Calculated properties

Fe<sub>2</sub>Si (diiron silicide) (P-3m1, trigonal), (11-20) surface, 7.8 Å film
functional: r2SCAN meta-GGA
DOS near E<sub>F</sub> (about ±0.2 eV): 0.731 states/eV per atom
spin polarization around the Fermi energy: -33.54 %
maximum site-projected spin moment: 2.813 μ_B

intermetallic Sc<sub>3</sub>ZnAl<sub>2</sub> (P4/mmm, tetragonal), (101) surface, 12.5 Å film
functional: N12
DOS near E<sub>F</sub> (about ±0.2 eV): 0.890 states/eV per atom

intermetallic Cu<sub>7</sub>Zn<sub>2</sub>, (10-10)-oriented film, about 12 Å thick
functional: HISS
DOS near E<sub>F</sub> (about ±0.2 eV): 0.226 states/eV per atom

NiTa2Se6 (C2/m)
functional: BEEF-vdW
DOS near E<sub>F</sub> (about ±0.2 eV): 0.190 states/eV per atom